{"compound": "Co3 Cu3 W2", "space_group": "Amm2", "method": "WC", "mean density of states in a window of roughly ±0.2 eV centred on EF [states/eV per atom]": 0.875}
{"compound": "Bi5Sb3Se12", "space_group": "Pm", "method": "HSE06@PBE", "calculated Eg (direct) [eV]": 1.471}
{"compound": "Al1 Cu1 Ti2", "space_group": "Cmmm", "system": "at a pressure of 6 GPa", "method": "r²SCAN", "V/N [Å³ per atom]": 14.4}
{"compound": "KBe2BO3F2", "space_group": "R32", "method": "r²SCAN+D3(BJ)", "hole effective mass mh* harmonically averaged over directions [mₑ]": 2.821}
{"compound": "Br2 H2 K2 Sr1", "space_group": "P4/mmm", "system": "at a pressure of 4 GPa", "method": "PBE+D3(BJ)", "remark": "without LO-TO splitting", "highest optical phonon frequency at Γ [cm⁻¹]": 1473}
{"compound": "ordered Sn0.25Ge0.125Si0.625", "space_group": "Pm", "method": "r²SCAN+rVV10", "remark": "doubtful: it includes the strain energy of another functional's geometry", "heat of formation [eV atom⁻¹]": 0.15}
{"compound": "Ag1 In1", "space_group": "P4/mmm", "method": "PET-OMat-S (machine-learned potential)", "V/N [Å³ per atom]": 21.0}
{"compound": "BiSbTe3", "system": "sheet", "method": "GGA-PBEsol", "heat of formation [eV atom⁻¹]": -0.13}